(10-12)-oriented Zr3WC4 surface (space group P6_3/mmc)
functional: r2SCAN
remark: perhaps lowered by a distortion
surface energy: 2.64 J/m^2

(-122)-oriented Sn9Sb6OSe2 surface (space group P1)
functional: r2SCAN
surface energy: 0.31 J/m^2

(031)-oriented orthorhombic Y3Ge5 surface
functional: r2SCAN
surface energy: 0.85 J/m^2

(11-21)-oriented Ba8Au9Bi9 surface (space group P6_3mc)
functional: r2SCAN
surface energy: 0.55 J/m^2

(221)-oriented Ni5Ga2Al surface (space group Cmmm), non-spin-polarized
functional: r2SCAN
surface energy: 1.70 J/m^2

(001)-oriented orthorhombic copper metagermanate surface
functional: r2SCAN
surface energy: 0.19 J/m^2

(11-1)-oriented SrBeGeO4 surface (space group Cc)
functional: r2SCAN
surface energy: 1.28 J/m^2

(10-11)-oriented CsRbPt surface (space group P6_3/mmc)
functional: r²SCAN+rVV10
remark: perhaps lowered by a distortion
surface energy: 0.35 J/m^2

(001)-oriented CsScZr2SbTe surface (space group P4mm), different surface termination
functional: r2SCAN
surface energy: 0.49 J/m^2

(113)-oriented Sr2MnFe3As4 surface (space group P4_2/mcm)
functional: r2SCAN
surface energy: 0.67 J/m^2

(011)-oriented InSe3 surface (space group P1)
functional: r²SCAN+rVV10
surface energy: 0.18 J/m^2

(011)-oriented KLu2CuS4 surface (space group Cmcm)
functional: r2SCAN
surface energy: 0.66 J/m^2

(111)-oriented LiCa3Zn(PO4)3 surface (space group Cc)
functional: r2SCAN
surface energy: 0.74 J/m^2

(101)-oriented Li3VSe4 surface (space group I-42m)
functional: r2SCAN
surface energy: 0.18 J/m^2

Ni2AlSi (space group P21), (210) surface, no spin
functional: r2SCAN
surface energy: 1.59 J/m^2

(10-17)-oriented Na4Sn3GeP4 surface (space group R3m)
functional: r²SCAN+rVV10
remark: may be polar
surface energy: 0.70 J/m^2

(001)-oriented AcRu2Ge2 surface (space group P4/nmm), different surface termination
functional: r2SCAN
surface energy: 1.38 J/m^2

Sr4Zn2Ta2O11 (space group Cm), (112) surface
functional: r2SCAN
remark: perhaps lowered by a distortion
surface energy: 0.92 J/m^2

GdCd7Zn8SbTe7Se8 (space group R3m), (10-11) surface
functional: r²SCAN+rVV10
remark: perhaps lowered by a distortion
surface energy: 0.60 J/m^2

(110)-oriented AgHIF surface (space group Cmc2_1)
functional: r²SCAN+rVV10
surface energy: 0.23 J/m^2

(010)-oriented Fe5CoGe6 surface (space group P2/m)
functional: r2SCAN
surface energy: 1.14 J/m^2

(110)-oriented zinc gallium oxide spinel surface
functional: r2SCAN
surface energy: 1.65 J/m^2

PaIrSn (space group F-43m), (210) surface
functional: r2SCAN
surface energy: 1.52 J/m^2

LiCuAl2 (space group F-43m), (111) surface
functional: PBEsol
surface energy: 0.87 J/m^2

(100)-oriented CaNiO3 surface (space group Pnma), non-spin-polarized
functional: r2SCAN
surface energy: 1.17 J/m^2

(01-12)-oriented Lu2CuGa3 surface (space group P3m1)
functional: r2SCAN
surface energy: 1.40 J/m^2

W4Ni6Pd5 (space group Immm), (001) surface, no spin
functional: r2SCAN
surface energy: 1.70 J/m^2

(01-11)-oriented BaCaMg4N4 surface (space group P-3m1)
functional: r2SCAN
surface energy: 0.83 J/m^2

UPt3 (space group P63/mmc), (10-10) surface
functional: PBEsol
surface energy: 1.76 J/m^2

(103)-oriented Ag4Zn3 surface (space group I4/mmm)
functional: r2SCAN
surface energy: 1.03 J/m^2

(112)-oriented Ni5AlSi surface (space group P4/mmm)
functional: r2SCAN
surface energy: 2.09 J/m^2

(201)-oriented Au3Zn surface (space group Cmce)
functional: r2SCAN
surface energy: 0.93 J/m^2